Computed values

formula  space group  case  method  remark  result
atomic Rh on a single PtSe2 sheet (1T polytype, isolated adatom)  -  -  GGA-PBEsol  the same calculation in r2SCAN+rVV10 missed its lab check on metal adatoms  adsorption energy from the free atom (negative if bound) -3.863 eV
the reaction CH3OH* → CH2OH* + H* on Ru(0001) precovered with 2.5 acac per nm²  -  1.59 nm² cell, acac: acetylacetonate  rev-vdW-DF2  not checked against measurements  reaction energy (each species adsorbed separately) -0.08 eV
Mg at the Σ11 (113)[1-10] symmetric tilt grain boundary in bcc Mo  -  1.01 solute atoms per nm²  RPBE  the same calculation in r2SCAN missed its lab check  segregation energy from its most stable site in bulk Mo (negative if bound) (most stable site) -1.11 eV
amorphous Ga-Zn-O with Ga:Zn = 5:1  -  Ga atom (with a share of the trapped electrons; neighbours O at 1.86, 1.93 and 1.94 Å; nearest metal Ga at 2.51 Å; 2.6 Å from the defect) at interstitial H (charge -1; as a hydroxyl; nearest metals Zn at 2.5 Å, Ga at 2.5 Å, Ga at 2.5 Å, Ga at 2.6 Å and Ga at 2.8 Å)  LAK on r²SCAN geometries  such values missed their lab check; a learned potential made the glass; metals trap two of the electrons; includes a lasting rearrangement of the glass; the sign means little, as η is near 1  quadrupole coupling C_Q of ⁷¹Ga -21.9 MHz; field-gradient asymmetry η 0.88
Ga dangling bond (backed by three N) with Ge in place of the Ga near the interface of HfO2 on GaN(0001)  -  0.7 Å inside GaN from interface 1, HfO2/GaN on the (0001) Ga face  HISS  one site in one model; shallow levels aren't counted  stable charge with the Fermi level at the VBM of GaN 2 e; stable charge with the Fermi level at the CBM of GaN 0.00 e
Si0.5Ge0.5(100)-2×1 with one H saturating the dangling bond of each dimer atom  -  etch step (*Ge)2(*SiH)Ge• + FNO(g) → (*Ge)2(*SiH)GeF + NO(g) (the dangling bond taking F from FNO), 1.22 nm² slab model  HSE06-D3(BJ)//r²SCAN+rVV10  not checked against measurements; one random arrangement of the alloy  reaction energy (from the separated reactants to the adsorbed products, before desorption) -2.23 eV
amorphous In-Zn-O with In:Zn = 1:3  -  In atom (bonded to 6 O at 2.05 to 2.43 Å), pristine, quenched model 6  r²SCAN  such values missed their lab check, which had only other elements; a learned potential made the glass; the sign means little, as η is near 1  quadrupole coupling C_Q of ¹¹⁵In -205 MHz; field-gradient asymmetry η 0.93
monoclinic gallia  -  In–vacancy complex (InGa–VGa), charge -2, spin 1/2, on the Ga site with 4 O at a mean 1.84 Å and the Ga site with 6 O at a mean 2.00 Å, about Cs symmetry, nucleus: Ga with 6 O at 1.91 to 2.11 Å, 1.97 Å from the atom with the most spin, mean of 2 alike  HSE  the isotropic part lacks core polarization  principal ⁶⁹Ga hyperfine value (smallest in size) -84.1 MHz; principal ⁶⁹Ga hyperfine value (middle in size) -84.7 MHz; principal ⁶⁹Ga hyperfine value (largest in size) -86.4 MHz
alpha-quartz SiO2  P3221  Zr on Si's site next to a vacancy of O, net spin 0 μB at charge 0 and 1 μB at charge -1  DD-r²SCAN  such values missed their lab check  emission width at 0 K (electron capture at charge 0) 0.60 eV; emission width at 0 K (hole capture at charge -1) 0.62 eV
W(110), with half a layer of O in threefold hollows (2×1)  -  O atom (bonded to 3 W of the surface; one of 2 alike) of reacted RuO4 (split into O2Ru (on W) and 2 × O (on W)), coverage 0.88 per nm²  RPBE ΔSCF on r²SCAN+rVV10 geometries  its lab check passed, but had no case like this; other products may be lower  core-level O 1s binding energy (from the Fermi level, calibrated to one measured line) 530.28 eV
reaction Al(C2H5)3* → Al(C2H5)2* + C2H5* on Al/Ni-terminated NiAl(110) precovered with 2.4 dmap per nm²  -  1.64 nm² cell, dmap: 1-dimethylamino-2-propoxide  harmonic transition-state theory on RPBE//rev-vdW-DF2  the layer has a lower arrangement that the search missed; the saddle has no imaginary mode on a rigid slab; any barrier to entering the layer is left out; may be too fast, as any rise to the separated fragments isn't counted  log10 of the reaction probability per collision from the gas (300 °C, if the layer doesn't block it) -25.4
amorphous In-Ga oxide (In:Ga = 1:2)  -  O atom (neighbours Ga at 1.98 Å (which has 5 O), In at 2.13 Å (5 O), Ga at 2.14 Å (6 O), In at 2.22 Å (6 O)), defect-free, quenched sample 2, 1 eV broadening, energy scale calibrated to ZnO's measured peak  r²SCAN with a full core hole  not checked against measurements; a learned potential made the glass  peak cross-section of the O K-edge absorption (1st of 2 peaks) 0.90 Mb; peak cross-section of the O K-edge absorption (2nd of 2 peaks) 0.99 Mb
MgZnO2  Pmc21  Be on Zn's site, an ordered alloy  r²SCAN  -  Bader charge of the Be atom (defect charge 0) 1.77 e
amorphous In-Zn-O with In:Zn = 2:1  -  O atom (bonded to 4 In and 1 Zn; 3.06 Å from the defect) at interstitial H (charge -1; as H on metal; nearest metals In at 1.9 Å, In at 1.9 Å, In at 2.5 Å, In at 3.1 Å and In at 3.4 Å)  r²SCAN  such values missed their lab check; a learned potential made the glass; the structure isn't a minimum in HSE06; usually not the lowest form at this charge; includes a lasting rearrangement of the glass  quadrupole coupling C_Q of ¹⁷O -1.49 MHz; field-gradient asymmetry η 0.43
C_1 on clean InAs(110)  -  -  GGA-PBEsol  not checked against measurements; the adatom is metastable, as it's lower once it enters or rearranges the surface  adsorption energy from the free atom (negative if bound) -4.239 eV
Zn-doped polar orthorhombic Hf0.5Zr0.5O2 (Pca2₁) with Zn on 3.12% of cation sites and charge-compensating vacancies on 1.56% of O sites  -  biaxially strained (+2%) (001) film, single Zr16Hf15ZnO63 SQS, coherent polarization reversal, O-crossing path through Pbcm (cation planes traversed)  GGA-PBEsol  the same calculation in r2SCAN+rVV10 missed its lab check; real films switch at far lower fields  intrinsic coercive field from the path's steepest slope (forward) 15.0 MV/cm; intrinsic coercive field from the path's steepest slope (backward) 15.0 MV/cm